According to PBEsol ΔSCF on r²SCAN+rVV10 geometries, a surface Hf atom (bonded to 5 O and F, and to Cl of the adsorbate; 3.3 Å below the adsorbate-free surface's top heavy atom) beside intact adsorbed AlMe2Cl on amorphous HfO2 surface at a coverage of 6.7 F atoms per nm² (coverage 0.84 per nm²) (remark: its lab check passed, but had no case like this; one small patch, and a learned potential made the glass; the surface is metastable, as it has a lower form; less sure for a transition metal in a compound) has a core-level Hf 4f7/2 binding-energy shift (relative to the substrate's own line) of 0.74 eV.
At the r²SCAN+rVV10//rev-vdW-DF2 level, the reaction NH3* + O* → NH2* + OH* on Rh(111) precovered with 11.9 O per nm² (1.01 nm² cell) (remark: not checked against measurements; the slab's lower magnetic state isn't used) shows a reaction energy (each species adsorbed separately) of 1.02 eV.
According to ωB97X-D3(BJ), the reactant complex of the gas-phase oxidative addition Rh(C2H4)2(acac) + PH3 → RhH(C2H4)2(acac)(PH2) (singlet; acac: acetylacetonate) has a P-H distance (bond that the reaction breaks) of 1.41 Å, a P-H Mayer bond order (bond that the reaction breaks) of 0.94, a Rh-P distance (bond that the reaction forms) of 2.18 Å, a Rh-P Mayer bond order (bond that the reaction forms) of 0.95, a Rh-H distance (bond that the reaction forms) of 3.08 Å and a Rh-H Mayer bond order (bond that the reaction forms) of 0.02.
At the transition-state theory on RPBE//r²SCAN+rVV10 level, the reaction GaCl3(g) → GaCl2* + Cl* (dissociative adsorption; GaCl2 goes to the P atom and Cl to the Ga atom) at two bonded surface atoms (bare Ga and bare P) on pristine GaP(110) (1.25 nm² cell) (remark: r2SCAN+rVV10 missed its lab check on barriers) shows a log10 of the rate constant of crossing the barrier in s⁻¹ (from the adsorbed state, 400 °C) of 8.5, a log10 of the rate constant of crossing the barrier in s⁻¹ (from the adsorbed state, 550 °C) of 9.3 and a log10 of the rate constant of crossing the barrier in s⁻¹ (from the adsorbed state, 700 °C) of 9.9.
According to RPBE, a normal Si-Si bond near the interface between SiO2 and Si0.75Ge0.25(001) strained to the Si lattice constant (1.5 Å into the Si0.75Ge0.25 from interface 1, total charge 0, reaction: Si-Si + H2O → Si-OH + H-Si) (remark: one path at one site in one model; a route with other bond changes is lower; HSE06 and r2SCAN have different tops; not checked against measurements) has an energy of the transition state relative to the neutral site alone and H2O in the gas of 3.62 eV.
According to r²SCAN+rVV10, the etch step (*O)SiF(CH3)2 + HF(g) + NH3(g) → *OH + NH3(g) + SiF2(CH3)2(g) (HF breaking the last Si-O back bond, with NH3 as the proton's relay) on α-cristobalite SiO2(101) slab terminated by 4.9 single Si–OH groups per nm² of surface (1.63 nm² cell) has a calculated gap of the thin slab with its surface states (before the step) of 6.45 eV and a calculated gap of the thin slab with its surface states (after the step, with any gaseous product gone) of 6.72 eV.
At the HSE06 level, C on Ga's site with added H near the interface of Si3N4 on the polar faces of GaN (0.5 Å into the GaN from interface 1, the Ga face, (0001), of GaN against Si3N4) (remark: one site in one model; includes a wider rearrangement of the stack; this method missed its lab check) shows a transition level above valence band of GaN (+2/0) of 2.28 eV.
At the rev-vdW-DF2 level, dissociation of adsorbed SiH3Cl into SiH2Cl* and H* on Si-terminated MoSi2(112) (tetragonal phase) bearing 1.8 C6H6 per nm² (1.65 nm² cell) (remark: this method missed its lab check on clean surfaces' barriers; an adsorbed state may be short-lived; DFT didn't follow the whole path) shows a reverse activation barrier from the separately adsorbed products of 1.06 eV.